Computed values

With MS0, we obtain for La2AlGe (Amm2) a N(E) within ~0.2 eV of EF of 0.873 states/eV per atom and an average Fermi velocity of 2.615 10⁵ m/s.
With LDA, we obtain for Pb5GeTe6 (C2/m) (remark: doubtful) an effective mass of electrons of 0.12 mₑ.
With LDA, we obtain for AgInRuH6 (P312) an enthalpy of formation of 0.0 eV atom⁻¹.
Calculations on RuSi2 (P4/mmm) with LDA yield a softest optical mode frequency at q = 0 (negative if unstable) of 215.1 1/cm.
With PBEsol, we obtain for Zn4In3HgAl4 (I4mm) a bulk modulus B of 65 GPa.
Calculations on Na2Ga2OSe3 (C2) (-0.5% uniaxial strain along [010]) with r2SCAN (remark: without LO-TO splitting) yield a maximum zone-center phonon frequency (no LO-TO splitting) of 623 1/cm.
Calculations on HfCuAl (P4/nmm) with r2SCAN yield an ab-plane electron-phonon resistivity at 300 K of 22.04 μΩ·cm, a c-axis electron-phonon resistivity at 300 K of 57.88 μΩ·cm, a λep of 0.419 and an electron MFP at 300 K of 5.451 nm.
Calculations on Ti4Mo (I4/m) with HSEsol yield a calculated band gap Eg of 0.0 eV.